Computed values

compound; case; functional; remark; bulk energy difference ΔE, parent phase minus monoclinic (P21/c) phase [meV per cation]
a free-standing (110) film of 7 cation layers cut from tetragonal (P42/nmc) ZrO2; indexed on a 3.6 × 3.6 × 5.2 Å cell, bare; r2SCAN on r2SCAN+rVV10 geometries; not checked against measurements; 79.8
a free-standing (001) film of 12 cation layers cut from polar orthorhombic (Pca21) HfO2; polar axis c, bare, faces named by its polarization as cut; r2SCAN+rVV10; not checked against measurements; 44.8
free-standing (001) slab of tetragonal (P42/nmc) Hf₀.₅Zr₀.₅O₂ with 8 cation layers; indexed on a 3.6 × 3.6 × 5.2 Å cell, Hf and Zr in alternate planes, in-plane lattice relaxed, with areas as cut, bare; LDA on r2SCAN+rVV10 geometries; not checked against measurements; 84.5